| formula | symmetry | case | method | remark | result |
|---|---|---|---|---|---|
| SrAg<sub>2</sub>GaSi | - | (100) slab, approximately 9 Å thick, indexed in the ordered unit cell, with Zn on the outermost Ag sites | DFT-r2SCAN | - | work function 3.65 eV |
| Ba3SiO | Pnma | N substituting for O, 1 in 8 | DFT-PBEsol | - | substitution energy 4.15 eV |
| Cu3BiO4 | Pm-3n | neutral H interstitial, 32-atom cell, from the pure elements | DFT-HSE06 | doubtful: it includes the strain energy of another functional's geometry | formation energy -0.29 eV |
| CsK<sub>2</sub>At<sub>3</sub> | No. 164 | - | DFT-r2SCAN | - | electron effective mass 0.29 m_e |
| BaRhIrSn<sub>2</sub>(100) | No. 119 | 6.7 Å slab | DFT-HSE06 | - | calculated band gap 0.00 eV |
| Zr<sub>3</sub>Zn<sub>3</sub>N | No. 227 | Si substitutional on Zn (Si<sub>Zn</sub>) (12-fold site), 1 of 12 replaced | MACE-MPA-0 (machine-learned potential) | - | substitution energy -0.50 eV |
| Co<sub>5</sub>NiCu<sub>2</sub> | No. 25 | neutral antisite Co on the Cu sublattice (Co<sub>Cu</sub>) (next to 10 Co and 2 Cu), supercell of 32 atoms | DFT-r2SCAN | - | mean outward shift of the defect site's first shell of neighbours -0.011 Å; largest shift of a host atom 0.032 Å |
| skippenite (Bi<sub>2</sub>Se<sub>2</sub>Te) | No. 166 | Sc substitutional on Bi (Sc<sub>Bi</sub>), 1 of 14 replaced | r²SCAN+rVV10 | - | lattice constant a 4.220 Å; lattice constant c 29.77 Å; mean distance from the doped site to its 6 nearest neighbours 2.864 Å; change in volume per atom -0.898 % |
| In<sub>4</sub>Se<sub>3</sub>S | - | As substitutional on Se (As<sub>Se</sub>) (site 3 of 3) in a sheet, 1 of 12 replaced | DFT-PBEsol | doubtful | electron affinity 5.56 eV |
| CdZn<sub>3</sub>Se<sub>2</sub>Te<sub>2</sub> | No. 156 | Sb substitutional on Te (Sb<sub>Te</sub>) (next to 3 Cd and 1 Zn), doped with 25% antimony | DFT-r2SCAN | - | lattice constant a 4.175 Å; lattice constant c 14.23 Å; mean distance from the doped site to its 4 nearest neighbours 2.764 Å; change in volume per atom -1.004 % |
| SnTaNbO<sub>6</sub> | No. 8 | neutral vacant O site (Va<sub>O</sub>) (site 4 of 6), supercell of 27 atoms | DFT-HSE06 | - | mean outward shift of the defect site's first shell of neighbours 0.374 Å; largest shift of a host atom 0.622 Å |
| Co3Ga2Al2 | R-3m | (0001) surface, 19.2 Å film | DFT (LDA) | doubtful: it includes the strain energy of another functional's geometry | surface energy 1.71 J/m2 |
| MgBeZn<sub>2</sub>Te<sub>4</sub> | No. 156 | - | HLE16 | - | hole mass (harmonic mean over directions) 0.478 m_e |
| Ag<sub>4</sub>TeSe<sub>5</sub> | No. 87 | Cl substitutional on Se (Cl<sub>Se</sub>) (next to 5 Ag and 1 Te), 1 of 15 replaced | DFT-HSE06 | - | density of states within about 0.4 eV of the Fermi level 0.386 states/eV per atom |
| Pd<sub>6</sub>AuCu<sub>2</sub>Sn<sub>3</sub> | No. 47 | - | DFT (LDA) | - | density of states within about 0.4 eV of the Fermi level 0.443 states/eV per atom |
| Sn<sub>3</sub>Ge<sub>7</sub>Si<sub>2</sub> | No. 8 | neutral vacant Ge site (Va<sub>Ge</sub>) (site 5 of 7), supercell of 36 atoms | DFT-HSE06 | - | density of states within about 0.4 eV of the Fermi level 0.150 states/eV per atom |